{"compound": "SrPtGa3", "space_group": "I4mm", "system": "Ag substituting for Pt, 1 in 5", "method": "rev-vdW-DF2", "remark": "doubtful: it includes the strain energy of another functional's geometry", "substitutional energy [eV]": 1.45}